An O atom (bonded to 1 In, 1 Ga and 1 Zn; to 3 In, 1 Ga and 1 Zn without the defect; 2.39 Å from the defect) at an O vacancy (charge +2; the missing O was bonded to 2 In and 1 Zn; nearest metals Zn at 2.1 Å, In at 2.2 Å, In at 2.4 Å, Ga at 3.1 Å and Ga at 3.4 Å) in amorphous InGaZnO4 was studied in HSE06 on r2SCAN geometries (remark: such values missed their lab check; a learned potential made the glass), where its C_Q(¹⁷O) equals 3.28 MHz.